## wurtzite aluminium nitride, lithium–yttrium defect pair (Li_Al–Y_Al), charge -1, spin 1/2, about Cs symmetry, nucleus: Al with 4 N at 1.84 to 1.91 Å, 1.84 Å from the atom with the most spin, mean of 2 alike
r2SCAN on HSE06 geometries results
²⁷Al nuclear quadrupole coupling constant (NQCC): 4.77 MHz
spin density integrated over the atom's Voronoi cell: -0.003 electrons

## N-doped tetragonal (P42/nmc) ZrO2 with N on 3.12% of anion sites and charge-compensating O vacancies on 1.56% of O sites, coherent with the polar phase's (111) plane at 0% biaxial strain, in its own energetically preferred orientation, Zr32O61N2 simulation cell
HSE06 on r2SCAN+rVV10 geometries results
remark: the same calculation in r2SCAN+rVV10 missed its lab check
total energy difference with respect to the Pca2_1 ferroelectric film: 18.2 meV per formula unit

## amorphous multicomponent oxide with In, Ga and Zn cations in a mole ratio of 2:1:3, O atom (neighbours Zn at 1.92 Å (which has 4 O), Ga at 2.07 Å (5 O), Zn at 2.24 Å (5 O), In at 2.30 Å (5 O), In at 2.34 Å (5 O); 2.88 Å from the defect) at an O vacancy (charge +2; the missing O was bonded to 3 In and 1 Zn; nearest metals In at 2.3 Å, In at 2.3 Å, In at 2.4 Å, Zn at 2.8 Å and Zn at 3.3 Å)
LAK on r2SCAN geometries results
remark: such values missed their lab check; a learned potential made the glass
NQCC C_Q for ¹⁷O: -1.00 MHz
electric field gradient asymmetry parameter: 0.66

## hydrogen loss from adsorbed CH3CHNCH3 (CH3CHNCH3* → CH3CNCH3* + H*) on the Ni/Si-terminated NiSi(010) slab with bulk axes b < a < c
rev-vdW-DF2 results
C-H bond length in the transition state (breaking bond): 1.79 Å
TS imaginary mode frequency with a frozen slab (absolute value): 282 1/cm
net atomic Bader charges summed over the adsorbate in the transition state: -1.17 e
zero-point energy correction to the forward activation energy: -0.17 eV

## rhombohedral yttrium oxide fluoride [No. 166], yttrium-site rhenium
DD-RSH-CAM results
shortest Re–O separation, defect charge +1: 1.98 Å
displacement of Re from the lattice site in charge state +1: 0.27 Å
shortest Re–O separation, defect charge 0: 1.94 Å
displacement of Re from the lattice site in charge state 0: 0.74 Å
shortest Re–O separation, defect charge -1: 1.95 Å
displacement of Re from the lattice site in charge state -1: 1.01 Å

## (101)-oriented alpha-cristobalite SiO2 with a silanol number of 4.9 OH/nm2 (all single silanols), reaction O-AlEt2* + H → O-AlEt* + C2H6 (ligand's removal by a hydrogen atom; following O-H* + AlEt3 → O-AlEt2* + C2H6; the grafted Al is bonded to one O and one OH of the surface), simulation cell of area 1.63 nm²
r2SCAN+rVV10 results
ZPVE correction to ΔE‡ referenced to the adsorbed reactants: 0.06 eV
ΔZPE (separated reactants → transition state): 0.07 eV
ΔE_ZPE for reactant adsorption before reaction: 0.01 eV
ΔZPVE from isolated reactants to isolated products: 0.26 eV

## H2O2-induced Ge–Si bond oxidation with F⁻ participation in aqueous medium for a cluster mimicking SiGe (GeH(SiH3)2-SiH3), 3 extra explicit water molecules, etchant 1 M with components pre-complexed, non-lowest alternative, multi-step oxidation
ωB97M-V/C-PCM//B3LYP-D4 results
remark: this method missed its lab check; rough, as a constrained structure stands in for a saddle; ωB97M-V's barriers for Ge and SiGe are far above those from measured etch rates
ΔG‡(25 °C, largest rise from reactants or any earlier minimum): 98.2 kJ/mol

## diamond cubic elemental silicon, gold–sodium defect pair (Au_Si–Na_i), charge -1, spin 1/2, about C1 symmetry, nucleus: Si with 4 Si at 2.35 to 2.36 Å, 3.83 Å from the atom with the most spin
PBEsol on HSE06 geometries results
remark: the isotropic part lacks core polarization
Si-29 contact hyperfine constant: -20.3 MHz
²⁹Si anisotropic hyperfine parameter b (with A∥ = a + 2b): -3.38 MHz

## Mn substituting for Al at the coincidence interface of Al3Sc(111) with two sheets of graphene, one solute atom per 0.87 nm², matched at 3:16 surface cells, rotated by 30°, graphene strained by 1.8% and 1.8%
RPBE+D4 results
remark: not checked against measurements; an idealized interface, with no sites tried inside the graphene
ΔE_seg for the lowest-energy segregation site, bulk Al3Sc substitutional reference (negative = attractive): 0.28 eV

## W on Hf's site near the interface of amorphous HfO2 on amorphous InGaZn4O7, 0.6 Å into the amorphous HfO2 from interface 1, at a site bonded to 5 O
HSE results
remark: one site in one model; this method missed its lab check
isotropic hyperfine coupling constant A_iso of the 183W nucleus with the most spin density, charge state +1: -125.6 MHz

## Ru substituting for Al at the Σ5 (310)[001] symmetric tilt grain boundary in L12 Al3Sc, solute coverage of 0.95 nm⁻²
r2SCAN + Landauer transport results
remark: this method missed its lab check on pure metals' clean boundaries; may not be converged
additional specific resistance due to the solute: 0.040 fΩ m²
Sharvin-corrected specific resistance: 1.83 fΩ m²
electron reflection coefficient R (mean): 51.4 %
area-normalised Landauer conductance, G/A: 0.2813 ×10¹⁵ S/m²

## surface reaction CH2NC* → CH2* + CN* on C54 TiSi2(131) (Si/Ti termination, a < b < c setting)
rev-vdW-DF2 results
N-C bond length in the transition state (breaking bond): 2.00 Å
TS imaginary mode frequency with a frozen slab (absolute value): 409 1/cm
net atomic Bader charges summed over the adsorbate in the transition state: -2.09 e
zero-point energy correction to the forward activation energy: -0.09 eV

## zinc blende cadmium(II) telluride [No. 216], chlorine–indium defect pair (Cl_Te–In_Cd), charge 0, C3v symmetry, local vibrational mode: the only one, 2-fold degenerate
r²SCAN results
remark: may lie within the host's longitudinal optical band
proportion of the vibrational mode's kinetic energy localised on the chlorine of the defect: 0.21
squared amplitude of the normalised mass-weighted eigenvector on a nearby Te atom (highest value among 3 such atoms): 0.11
fraction of the mode's kinetic energy on a nearby Te atom (2nd largest contribution among 3 such atoms): 0.10
fractional contribution of a nearby tellurium atom to the kinetic energy of the mode (3rd highest of 3 such contributions): 0.10
kinetic energy fraction of the mode localised on the largest contributor of the 3 Cd neighbours at 2.75 Å from the defect Cl: 0.10
fraction of the mode's kinetic energy on a Cd atom 2.75 Å from the defect's Cl atom (2nd largest fraction among 3 such atoms): 0.10

## amorphous Ga-Zn oxide (Ga:Zn = 5:1), O atom (bonded to 2 Ga and 2 Zn; 3.36 Å from the defect) at interstitial H (charge -1; as a hydroxyl; nearest metals Ga at 2.4 Å, Ga at 2.6 Å, Zn at 2.6 Å, Ga at 2.7 Å and Zn at 2.9 Å)
LAK on r2SCAN geometries results
remark: such values missed their lab check; a learned potential made the glass; metals trap two of the electrons; includes a lasting rearrangement of the glass; the sign means little, as η is near 1
NQCC C_Q for ¹⁷O: -2.79 MHz

## wurtzite gallium mononitride, arsenic–beryllium defect pair (As_N–Be_i), charge +2, Cs symmetry, local vibrational mode: the highest of 7
r²SCAN results
remark: may lie within the host's longitudinal optical band
proportion of the vibrational mode's kinetic energy localised on the beryllium of the defect: 0.48
highest single-atom kinetic energy fraction of the mode among 3 N neighbors at 1.71 Å from the defect Be atom: 0.07
fractional contribution to the mode's kinetic energy from the 2nd largest contributor of 3 nitrogen atoms 1.71 Å from the defect's beryllium: 0.07
fractional contribution to the mode's kinetic energy from the 3rd largest contributor of 3 nitrogen atoms 1.71 Å from the defect's beryllium: 0.03
vibration angle of the defect's Be atom with respect to the c-axis: 81 °

## short-circuited metal-insulator-metal stack (metal: Pt(111), insulator: wurtzite AlN(0001)), 8 cation planes thick, fcc Pt strained to fit the film, abrupt single-domain model, with 1/3 N added for each outermost cation at its top interface, polarized toward the top interface
r2SCAN+rVV10 results
remark: not checked against measurements; an electrode reconstructed; an electrode reconstructed in the reference capacitor
top-contact Schottky barrier for electrons minus that of the stoichiometric contact: -0.45 eV

## GeSe glass, reaction Ge-Se + H2 → Ge-H + H-Se of one molecule with one Ge-Se bond, at one 2.4 Å bond picked as typical, with the attacked Ge bonded to 2 Se and 2 Ge, and the leaving Se to 2 Ge at an angle of 96° to the bond, in the product
r2SCAN+rVV10 results
remark: a learned potential made the glass
separation between the Ge under attack and the departing Se: 3.83 Å
interatomic distance from the attacked Ge center to the attacking H of the reacting molecule: 1.54 Å
attacking hydrogen–transferred hydrogen separation: 3.86 Å
distance of the transferred hydrogen atom from the leaving selenium atom: 1.52 Å

## HfO2 [Pca21], C on O's site next to C on O's site, charge -2, at a 3-fold site of O and a 4-fold site of O, C1 symmetry
PBEsol at r2SCAN's lattice results
bond length r(C–C) in the defect center: 1.518 Å

## 4H-carborundum, silicon-site lanthanum, 4H, Si(k) site, neutral charge state, 1 unpaired electron, defect concentration 1 × 10²⁰ cm⁻³
r2SCAN + T-matrix and Boltzmann transport results
remark: this method missed its lab check; leaves out scattering by the defect's spin or reorientation
mean phonon-defect scattering rate at 2 THz (mass perturbation only): 1.5 ns⁻¹
mean phonon-defect scattering rate at 3 THz (mass perturbation only): 13 ns⁻¹
mean phonon-defect scattering rate at 4 THz (mass perturbation only): 120 ns⁻¹
mean phonon-defect scattering rate at 6 THz (mass perturbation only): 240 ns⁻¹
mean phonon-defect scattering rate at 8 THz (mass perturbation only): 70 ns⁻¹
mean phonon-defect scattering rate at 12 THz (mass perturbation only): 65 ns⁻¹

## Ti2CN [No. 141], vanadium diffusing by the vacancy mechanism, alloy with ordered site occupancy, diffusing atom at a Ti lattice site, forming a pair with a missing Ti atom
RPBE on r2SCAN geometries results
remark: the same calculation in r2SCAN missed its lab check; diffusion in real samples may be far faster
activation energy of diffusion with equilibrium vacancies, referenced to bulk Ti: 9.01 eV

## gaseous ZnMe(OtBu), name: (tert-butoxo)(methyl)zinc
binary-encounter-Bethe (BEB) theory on G0W0 levels//ωB97X-D3(BJ) results
remark: not checked against measurements
electron kinetic energy at the ionisation cross-section peak (E_peak): 80 eV

## pristine RuAl(110), ordered monolayer of the carboxylic acid C11H5F17O2 (R-COOH → RCOO* + ½ H2, R = 1H,1H,2H,2H-perfluorodecyl), 2.28 molecules per square nanometre, with 2 in the computational cell
r2SCAN+rVV10 on rev-vdW-DF2 geometries results
remark: this kind of calculation missed its lab check; r2SCAN+rVV10's magnetism here may be an artefact; such changes were mostly too negative
work-function modification Δϕ due to the coating: -0.50 eV

## Zn interfacial diffusion along the coincidence boundary between Cu(111) and 3C-SiC(111) terminated by Si, periodic interface cell with 13:9 surface cells, 13.9° between the lattices, SiC strain -1.4% × -1.4%
RPBE results
remark: the same calculation in r2SCAN missed its lab check; an idealized interface
Q along [-101] (formation + migration): 1.38 eV
Q along [1-21] (formation + migration): 1.38 eV
activation energy in the easiest direction minus the bulk value: -0.26 eV
effective boundary activation energy with segregation, Qgb + E_seg, minus the bulk activation energy (lowest-Q direction): -0.29 eV

## Co(0001) (clean surface), C atom (bonded to 2 H and 2 C; one of 2 alike) of intact adsorbed butanal, areal coverage of 1.19 per square nanometer
RPBE ΔSCF on r2SCAN+rVV10 geometries results
remark: not checked against measurements; the hole is probably overscreened in this small cell; a charge-transfer final state, so the main line may lie higher
core-level C 1s binding-energy shift (relative to C bonded to 2 H and 2 C in gaseous butanal, a mean over 2 such atoms, after adding the adsorbate-free surface's work function): -1.13 eV